First-principles data

Task: estimate the EAM (force field) result for Al₁₀CuCoW₄ (No. 123).
Answer: shear modulus (Hill average) 28.74 GPa, Young's modulus (Hill average) 79.97 GPa, elastic constant C11 143.4 GPa, elastic constant C12 131.2 GPa, elastic constant C13 104.7 GPa and elastic constant C33 142.1 GPa

Task: estimate the PBEsol+DMFT result for the (001) surface of LaPdIn2 (Cmcm) (7.5 Å film).
Answer: theoretical band gap 0.0 eV

Task: estimate the r²SCAN result for neutral V_{Ga} in GaInSc₆ (No. 123) (32-atom cell) (remark: doubtful: the average over energy may be far from the value at the Fermi level itself, and can even change the other way).
Answer: density of states within about 0.4 eV of the Fermi level 1.417 states/eV per atom

Task: estimate the r2SCAN+rVV10 result for Pb4S2SeTe (R-3m).
Answer: volume 29 Å³/atom

Task: estimate the GGA-PBEsol result for Pb₂CsF₅(100) (No. 139) (9.4 Å film) (remark: doubtful: the cells may differ in a second way, such as a distortion that only some of them made, so their differences needn't come from the stated change).
Answer: electron affinity 1.4 eV

Task: estimate the r²SCAN result for LaYNiCu (Amm2).
Answer: density of states within about 0.4 eV of the Fermi level 0.795 states/eV per atom

Task: estimate the GAM result for a slab cut parallel to the (100) plane of CoScC₂ (about 12 Å thick).
Answer: work function 3.8 eV

Q: What does BLYP give for Li_{Zn} (site 4 of 5) in Zn₅Mg₃S₅Se₃ (No. 6) (1 in 10) (remark: doubtful: it includes the strain energy of another functional's geometry)?
A: The substitution energy is 0.1 eV.

Q: What does r²SCAN give for Mg₂Cd₂SSe₃ (No. 8)?
A: The volume is 27 Å³/atom.

Q: What does r2SCAN+rVV10 give for S_{Sb} (site 6 of 6) in Al₅InSb₆ (No. 8) (1 in 18)?
A: The theoretical widest gap near the Fermi level is 0.713 eV and the theoretical gap between filled and empty levels is 0.000 eV.

Q: What does AM05 give for Nb_{In} (10-fold site) in tetragonal InTe (No. 140) (1 in 16) (remark: doubtful: it includes the strain energy of another functional's geometry)?
A: The substitution energy is 2.3 eV.

Q: What does r²SCAN give for Al₆CoGe₂(101̄0) (No. 189) (23.0 Å film)?
A: The surface energy is 0.8 J/m2.